Simulation summary

- LaO3 [C2/m, No. 12]: r2SCAN+rVV10 ε_s 21.2
- Mg(BF4)2 (magnesium tetrafluoroborate) [P-3m1, No. 164]: DFT-r2SCAN ε_s 3.5
- Bi2Ti2O7 (bismuth pyrotitanate) [Cc, No. 9]: r2SCANh ε_s 119.4; vs observed: Bi2Ti2O7 (Fd-3m): static permittivity = 104
- RbLuF4 [P21/c]: DFT-r2SCAN ε_s 7.1
- SrNb2O6 [P21/c]: r2SCANh ε_s 30.1; vs observed: static permittivity = 20.1 (ceramic, at 6.5 GHz)
- GeNb2O5S [Cc, No. 9]: r2SCANh ε_s 30.7
- Ni2Ge3O8 [C2/m, No. 12]: r2SCAN+U, with HSE06's ε∞ ε_s 9.7
- AlAcN2 [P2_1/c, No. 14]: DFT-HSE06 ε_s 34.7